* In₇Al₂₈As₁₂S₂Sb₂₁ (P1), close pair: HSE06 (remark: doubtful: it includes the strain energy of another functional's geometry) defect–defect interaction energy (negative if attractive) -0.492 eV
* Nb₂Si₃C₅ (P3m1): PBEsol density of states within about 0.4 eV of the Fermi energy 0.344 states/eV per atom
* VFeGa, (110) film, about 10 Å thick, with In for the outermost Ga: optB88-vdW WF 4.32 eV
* NbRuRhPt (Pmmm), neutral Rh vacancy (V_Rh), 32-atom cell, from the pure elements: r²SCAN energy of formation 2.82 eV
* ZrTi₆Sb₆(10-11) slab (P6/mmm), 4.3 Å film: vdW-DF2 density of states within about 0.2 eV of the Fermi energy 0.999 states/eV per atom
* Al5PSb3As (Cm): SCAN computed bandgap 1.02 eV
* BaH₄P₂O₈ (Pccn): DD-PBE0 computed largest Eg near the Fermi energy 9.904 eV, computed E_gap (HOMO-LUMO) 9.904 eV
* CrMnRuSb (F-43m), (110) surface, 6.5 Å film: r²SCAN net magnetic moment μ 2.00 Bohr magnetons per atom
* O3-NaCoO2 (R-3m), (11-20) surface, 7.2 Å film: r²SCAN (remark: doubtful: the run may have ended in a false, metastable or unconverged electronic or spin state) E_vac − E_VBM 4.62 eV
* SrIn₂I₄ (C2/m): HSE06 computed bandgap 3.14 eV
* Pb6SSe2Te3 (P3m1), Ga substituting for Pb (site 1 of 6), 1 in 18: r2SCAN+rVV10 (remark: doubtful: a missing or small moment may come from starting with too little spin, or none) ΔE_sub 1.32 eV
* Ti₂CrGa₂ (P4/mbm): PBEsol V/N 15.0 Å³/atom